Computed values

* RbBr2Cl in Cm, (010) slab, 5.1 Å thin film: GGA-PBEsol surface formation energy 0.09 J/m^2
* RhSbS in P213, (001) surface, 12.0 Å film: GGA-PBEsol surface formation energy 1.15 J/m^2